Computed values

Formula & Space group & Case & Functional & Remark & Result \\
\hline
(101) face of alpha-cristobalite SiO2 carrying 4.9 hydroxyls per square nanometre as single silanols & - & C atom (in C4H10GaO3; bonded to 2 H, C and Ga) of the adsorbed product of the step O-GaEt2* + O3 → O-GaEt(OOOEt)* (earlier: GaEt3 binds at O-H and loses Et as C2H6), coverage 0.61 per nm² & HSE06 ΔSCF on r2SCAN+rVV10 geometries & not checked against measurements; the product may have lower forms & core-level C 1s binding-energy shift relative to C bonded to 2 H, C and Ga in gaseous GaEt3 0.35 eV \\
hydroxylated anatase TiO2 (001) facet with 4.7 singly coordinated OH groups per nm² & - & C atom (bonded to H, C and N; 2.3 Å above the adsorbate-free surface's top heavy atom) of intact adsorbed imidazole, coverage 0.78 per nm² & r2SCAN ΔSCF on r2SCAN+rVV10 geometries & not checked against measurements; the real surface's full reconstruction is left out & core-level C 1s binding-energy shift (relative to C bonded to H, C and N in gaseous imidazole, 1.37 and 1.37 Å from its heavy neighbours) 0.27 eV; initial-state part of the C 1s shift (relative to C bonded to H, C and N in gaseous imidazole, 1.37 and 1.37 Å from its heavy neighbours) 1.50 eV; final-state (screening) part of the C 1s shift (relative to C bonded to H, C and N in gaseous imidazole, 1.37 and 1.37 Å from its heavy neighbours) -1.23 eV \\
SiO2/4H-SiC(1-100) stack & - & C atom (bonded to 4 Si at 1.84 to 1.89 Å; 1.9 Å from the defect's centre; 0.3 Å into the 4H-SiC from the interface) at a Si dangling bond (backed by three C) (charge 0; spin moment 1 μB; 0.3 Å into the 4H-SiC from the interface) in a stack & PBEsol ΔSCF on HSE06 geometries & atoms' shifts narrowly missed their lab check; one small model of the interface; the mean of any spin-split line & C 1s core-level shift relative to the mean binding energy inside defect-free 4H-SiC 0.18 eV \\
clean Si(111) 2×2, adatom/rest-atom reconstructed & - & C atom (in C5H7O2; bonded to 3 H and C; one of 2 alike) of reacted acetylacetone (enol) (split into C5H7O2 (on Si) and H (on Si)), coverage 0.65 per nm² & PBEsol ΔSCF on r2SCAN+rVV10 geometries & not checked against measurements; the real surface's full reconstruction is left out; other products may be lower; less sure, as electrons probably drifted into a level that the hole pulls down & core-level shift of C 1s with respect to the C bonded to 3 H and C in gaseous acetylacetone, averaged over 2 such atoms -0.95 eV \\
hydroxylated monoclinic HfO2(-111) surface (2.3 terminal OH/nm², 2.3 bridging OH/nm²) & - & C atom (in C2H7HfNO; bonded to 3 H and N; one of 2 alike) of the adsorbed product of the step (O)2Hf(NMe2)2* + H2O → (O)2Hf(NMe2)(OH)* + HNMe2 (earlier: Hf(NMe2)4 binds at O-H and loses NMe2 as HNMe2, then the grafted group loses NMe2 as HNMe2 to another O-H), coverage 0.76 per nm² & r2SCAN ΔSCF on r2SCAN+rVV10 geometries & not checked against measurements; the product may have lower forms & core-level shift of C 1s, referenced to C bonded to 3 H and N in isolated Hf(NMe2)4, mean of 8 such atoms -0.40 eV; initial-state contribution to the C 1s core-level binding-energy shift relative to C bonded to 3 H and N in gaseous Hf(NMe2)4, averaged over 8 such atoms 0.58 eV; relaxation part of the C 1s core-level binding-energy shift relative to C with 3 H and N neighbors in isolated gas-phase tetrakis(dimethylamino)hafnium, averaged over 8 such atoms -0.98 eV \\
4H-SiC & - & Al_Si-F_i, 4H polytype, charge 0, on the Si site with 4 C at 1.88 to 1.89 Å, atom: C with 1 F at 1.46 Å and 3 Si at 1.86 to 1.88 Å, 1.5 Å from the defect & r2SCAN ΔSCF & such values missed their lab check & ΔEB(C 1s) relative to the same site in the perfect lattice 2.11 eV; C 1s binding energy minus its site-averaged value in the defect-free lattice 2.13 eV; initial-state term of ΔEB(C 1s) (defective minus perfect crystal, same site) 1.82 eV; final-state term of the C 1s CLS (referenced to the equivalent site in the defect-free bulk) 0.29 eV \\
bare β-Si3N4 (0001) surface & - & C atom (bonded to 2 C and F) of intact adsorbed hexafluorobutadiene, coverage 0.67 per nm² & r2SCAN ΔSCF on r2SCAN+rVV10 geometries & not checked against measurements; the surface is metastable, as it has a lower form; at best metastable, as a reacted form is lower; less sure, as electrons probably drifted into a level that the hole pulls down & core-level C 1s binding-energy shift relative to C bonded to 2 C and F in gaseous C4F6 -0.61 eV; final-state (screening) part of the C 1s shift (relative to C bonded to 2 C and F in gaseous C4F6) -1.91 eV \\
pristine AlN (10-10) facet & - & C atom (in C9H17N2Zr; bonded to 3 H and N; one of 4 alike) of reacted ZrCp(NMe2)3 (split into C9H17N2Zr (on Al and N) and C2H6N (on Al)), coverage 0.59 per nm² & HSE06 ΔSCF on r2SCAN+rVV10 geometries & not checked against measurements; other products may be lower & C 1s core-level shift (CLS) referenced to C with 3 H and one N as bonded neighbors in an isolated ZrCp(NMe2)3 molecule -0.28 eV \\
bare W(110) & - & C atom (bonded to O and Co, and to 3 W of the surface; one of 2 alike) of intact adsorbed CoCp(CO)2, coverage 0.88 per nm² & r2SCAN ΔSCF on r2SCAN+rVV10 geometries & not checked against measurements; at best metastable, as a reacted form is lower & C 1s CLS (ref. C bonded to O and Co in gaseous Co(C5H5)(CO)2, work function of the adsorbate-free surface added) -3.36 eV; initial-state part of the C 1s shift (relative to C bonded to O and Co in gaseous CoCp(CO)2, after adding the adsorbate-free surface's work function) 0.33 eV; final-state (screening) part of the C 1s shift (relative to C bonded to O and Co in gaseous CoCp(CO)2, after adding the adsorbate-free surface's work function) -3.69 eV \\
Ge(100)-(2×1):H with H–Ge–Ge–H dimers & - & C atom (in C2H6In; bonded to 3 H and In; one of 2 alike) of the adsorbed product of the step Ge-H* + InMe3 → Ge-InMe2* + CH4, coverage 0.78 per nm² & PBEsol ΔSCF on r2SCAN+rVV10 geometries & not checked against measurements; the product may have lower forms & C 1s core-level shift relative to C bonded to 3 H and In in gas-phase InMe3 -1.16 eV \\
Mo(110) slab with a p(2×1) array of O adatoms in threefold-coordinated hollows (½ monolayer) & - & C atom (in C13H17HfO; bonded to 3 H and C; 3.0 Å above the adsorbate-free surface's top heavy atom) of reacted Hf(MeCp)2Me(OMe) (split into C13H17HfO (on Mo and O) and CH3 (on Mo)), coverage 0.55 per nm² & PBEsol ΔSCF on r2SCAN+rVV10 geometries & not checked against measurements; other products may be lower & core-level C 1s binding-energy shift (relative to C bonded to 3 H and C in gaseous Hf(MeCp)2Me(OMe), after adding the adsorbate-free surface's work function) -0.30 eV \\
bare (-111) surface of monoclinic ZrO2 & - & C atom (bonded to 3 H and N; C-N 1.47 Å; one of 9 alike) of intact adsorbed Ta(NMe2)5, coverage 0.75 per nm² & r2SCAN ΔSCF on r2SCAN+rVV10 geometries & not checked against measurements; partly dissociated, with a bond stretched by over 18% & core-level C 1s binding-energy shift relative to C bonded to 3 H and N in gaseous Ta(NMe2)5 -0.36 eV; initial-state part of the C 1s shift (relative to C bonded to 3 H and N in gaseous Ta(NMe2)5) 0.91 eV; final-state (screening) part of the C 1s shift (relative to C bonded to 3 H and N in gaseous Ta(NMe2)5) -1.27 eV \\
β-Ga2O3 & C2/m & C_O-Li_i, charge -1, on the O site with 4 Ga at 1.87 to 2.07 Å, atom: C with 4 Ga at 1.89 to 1.98 Å and 1 Li at 2.21 Å, part of the defect & r2SCAN ΔSCF & such values missed their lab check; less sure, as charge may have moved towards the hole & C 1s core-level binding energy shift relative to interstitial C in charge state +4 -11.37 eV; final-state component of the C 1s CLS (vs. C_i with q = +4) -1.26 eV \\
bare cubic TaN(100), distorted & - & C atom (bonded to H and 2 C; C-C 1.40 to 1.46 Å) of intact adsorbed Pt(MeCp)Me3, coverage 0.65 per nm² & RPBE ΔSCF on r2SCAN+rVV10 geometries & not checked against measurements; the thin slab distorts; the surface is metastable, as it has a lower form; partly dissociated, with a bond stretched by over 18%; the slab is probably too thin, so it may be 0.4 eV off & core-level C 1s binding-energy shift (relative to C bonded to H, 2 C and Pt in gaseous Pt(MeCp)Me3, 1.41, 1.43 and 2.33 Å from its heavy neighbours, after adding the adsorbate-free surface's work function) -2.41 eV \\
bare amorphous Al2O3 substrate & - & C atom (bonded to 3 H and Si; one of 3 alike) of intact adsorbed SiMe3(NMe2), coverage 0.90 per nm² & PBEsol ΔSCF on r2SCAN+rVV10 geometries & not checked against measurements; one small patch, and a learned potential made the glass; at best metastable, as a reacted form is lower & C 1s binding energy shift vs. C bound to 3 H and Si in gas-phase DMATMS 0.52 eV \\
In2O3(111) (bixbyite, fluorinated, bridging F at 3.4 nm⁻²) & - & C atom (in CHO2; bonded to H and 2 O) of reacted HCOOH (split into CHO2 (on In) and H (on O)), coverage 0.56 per nm² & r2SCAN ΔSCF on r2SCAN+rVV10 geometries & not checked against measurements; other products may be lower; less sure, as electrons probably drifted into a level that the hole pulls down & C 1s binding energy shift vs. gaseous HCOOH (reference C bonded to H and 2 O) -1.44 eV; final-state (screening) contribution to the C 1s binding-energy shift relative to C bonded to H and 2 O in gaseous HCOOH -2.04 eV \\
clean Ta(110) surface & - & C atom (bonded to O and Mo; one of 2 alike) of intact adsorbed Mo(CO)6, coverage 0.81 per nm² & RPBE ΔSCF on r2SCAN+rVV10 geometries & not checked against measurements & C 1s core-level shift (work function of the adsorbate-free surface added) with respect to C bound to O and Mo in gaseous molybdenum hexacarbonyl -2.78 eV \\
bare amorphous InGaZnO4 & - & C atom (in C6H18N3Si; bonded to 3 H and N; C-N 1.45 Å; one of 5 alike) of reacted SiH(NMe2)3 (split into C6H18N3Si (on O and Zn) and H (on Ga)), coverage 0.86 per nm² & r2SCAN ΔSCF on r2SCAN+rVV10 geometries & not checked against measurements; one small patch, and a learned potential made the glass; other products may be lower & C 1s binding energy shift with respect to C bound to 3 H and one N in gaseous tris(dimethylamino)silane 0.66 eV \\
clean Cu(100) surface & - & C atom (in C5H5; bonded to H and 2 C, and to Cu of the surface; one of 4 alike) of reacted MgCp2 (split into C5H5Mg (on Cu) and C5H5 (on Cu)), coverage 0.99 per nm² & RPBE ΔSCF on r2SCAN+rVV10 geometries & not checked against measurements; other products may be lower & core-level C 1s binding-energy shift (relative to C bonded to H, 2 C and Mg in gaseous MgCp2, after adding the adsorbate-free surface's work function) -1.37 eV \\
clean Ru(0001) surface & - & C atom (bonded to 2 H and 2 C; one of 2 alike) of intact adsorbed BuSH, coverage 0.99 per nm² & PBEsol ΔSCF on r2SCAN+rVV10 geometries & not checked against measurements; at best metastable, as a reacted form is lower; the hole is probably overscreened in this small cell & core-level C 1s binding-energy shift (relative to C bonded to 2 H and 2 C in gaseous BuSH, the lower in binding energy of 2 such, after adding the adsorbate-free surface's work function) -0.71 eV \\
clean Si0.5Ge0.5(100)-p(2×2) with buckled dimers & - & C atom (bonded to 3 H and N; one of 2 alike) of intact adsorbed SiMe3(NMe2), coverage 0.82 per nm² & PBEsol ΔSCF on r2SCAN+rVV10 geometries & not checked against measurements; one random arrangement of the alloy & C 1s binding energy shift vs. C bound to 3 H and N in gas-phase DMATMS -0.23 eV \\
hydroxylated MgO(111), with 13.1 bridging OH per nm² & - & C atom (in C5H5MgO3; bonded to H, 2 C and Mg) of the adsorbed product of the step O-Mg(C5H5)* + O3 → O-Mg(C5H5O3)* (earlier: MgCp2 binds at O-H and loses Cp as CpH), coverage 1.09 per nm² & HSE06 ΔSCF on r2SCAN+rVV10 geometries & not checked against measurements; the product may have lower forms & ΔBE(C 1s) vs. C bonded to H, 2 C and Mg in MgCp2(g) -3.40 eV \\
pristine RuAl (110) facet & - & C atom (bonded to 3 H and C) of intact adsorbed Pt(MeCp)Me3, coverage 1.00 per nm² & PBEsol ΔSCF on r2SCAN+rVV10 geometries & not checked against measurements; partly dissociated, with a bond stretched by over 18%; at best metastable, as a reacted form is lower & core-level C 1s binding-energy shift (relative to C bonded to 3 H and C in gaseous Pt(MeCp)Me3, after adding the adsorbate-free surface's work function) -1.55 eV \\
bare C54-phase TiSi2(001) & - & C atom (bonded to H and 2 C, and to Ti of the surface; one of 3 alike) of intact adsorbed Pt(MeCp)Me3, coverage 0.64 per nm² & r2SCAN ΔSCF on r2SCAN+rVV10 geometries & not checked against measurements; the thin slab distorts; the surface is metastable, as it has a lower form; partly dissociated, with a bond stretched by over 18%; at best metastable, as a reacted form is lower & core-level C 1s binding-energy shift (relative to C bonded to H, 2 C and Pt in gaseous Pt(MeCp)Me3, a mean over 3 such atoms, after adding the adsorbate-free surface's work function) -1.99 eV; initial-state part of the C 1s shift (relative to C bonded to H, 2 C and Pt in gaseous Pt(MeCp)Me3, a mean over 3 such atoms, after adding the adsorbate-free surface's work function) 0.30 eV; final-state (screening) part of the C 1s shift (relative to C bonded to H, 2 C and Pt in gaseous Pt(MeCp)Me3, a mean over 3 such atoms, after adding the adsorbate-free surface's work function) -2.29 eV \\
clean Ir(111) surface & - & C atom (bonded to H and 2 C, and to Ir of the surface; one of 3 alike) of intact adsorbed pyridine, coverage 0.98 per nm² & PBEsol ΔSCF on r2SCAN+rVV10 geometries & not checked against measurements & core-level C 1s binding-energy shift (relative to C bonded to H and 2 C in gaseous pyridine, a mean over 3 such atoms, after adding the adsorbate-free surface's work function) -0.91 eV \\
pristine CoSi2(111) terminated by a complete Si–Co–Si triple layer & - & C atom (bonded to 3 H and N; one of 6 alike) of intact adsorbed ZrCp(NMe2)3, coverage 0.91 per nm² & PBEsol ΔSCF on r2SCAN+rVV10 geometries & not checked against measurements; partly dissociated, with a bond stretched by over 18% & C 1s binding energy plus the adsorbate-free surface's work function, minus the 1s binding energy of C bonded to 3 H and N in gas-phase ZrCp(NMe2)3 -0.25 eV \\
clean NiSi(010) surface (indexed in Pnma with b as the shortest axis) & - & C atom (bonded to 3 C and Ru) of intact adsorbed Ru(EtCp)2, coverage 0.44 per nm² & PBEsol ΔSCF on r2SCAN+rVV10 geometries & not checked against measurements; the thin slab distorts; the surface is metastable, as it has a lower form; partly dissociated, with a bond stretched by over 18% & core-level C 1s binding-energy shift (relative to C bonded to 3 C and Ru in gaseous Ru(EtCp)2, after adding the adsorbate-free surface's work function) -0.54 eV \\